compound; space group; theory; resistivity ρ at 300 K [μΩ-cm]
orthorhombic MoPt2Si3; Pmc21; DFT (PBEsol); 21.1
orthorhombic Er3Cu2Ga3; Cmcm; DFT (r2SCAN); 47.5
L21 ScNi2In; -; DFT (r2SCAN); 14.4
monoclinic Ba2PtIn3; Cm; DFT (PBEsol); 63.0
orthorhombic Y5Ge4; Cmce; DFT (r2SCAN); 109.8
orthorhombic Mg5In2; Ibam; DFT (r2SCAN); 15.5
La2Ni4CuB4; C2/m; DFT (r2SCAN); 86.2
Zr4BN3; Pm-3m; DFT (PBEsol); 20.5
rhombohedral Li2ThPt2; R-3m; DFT (r2SCAN); 20.5
orthorhombic Zr4SiC2; Cmcm; DFT (r2SCAN); 46.6
Ho2Hg3Pb3; Pmmm; DFT (r2SCAN); 29.6
orthorhombic Ti3MoC3; Cmcm; DFT (r2SCAN); 39.8
C15 LaNi2; -; DFT (r2SCAN); 32.3
Ti2HgN; P63/mmc; DFT (r2SCAN); 18.8
CaCu2Al3; P6/mmm; DFT (r2SCAN); 8.8
tetragonal Ni3PtAl4; P4/mmm; DFT (r2SCAN); 11.4